Calculated properties

Crystal & System & Theory & Remark & sum of the sphere-projected local magnetic moments on the OH at 6.19 fs [μ_B] & sum of the sphere-projected local magnetic moments on the OH at 13.68 fs [μ_B] & sum of the sphere-projected local magnetic moments on the OH at 22.63 fs [μ_B] & sum of the sphere-projected local magnetic moments on the OH at 36.13 fs [μ_B] & sum of the sphere-projected local magnetic moments on the OH at 54.13 fs [μ_B] \\
\hline
rearranged form of amorphous SiO2 with OH & recoil ejection of OH from the surface, 1.45 nm² cell, 0 K, one simulation of a 7.304 eV kick along the outward normal to the whole OH unit, which is anchored by 1 O-Si bond and whose O sits 0.31 Å below the top atom & r2SCAN molecular dynamics & a learned potential made the glass & 0.00 & 0.00 & 0.43 & 0.64 & 0.69 \\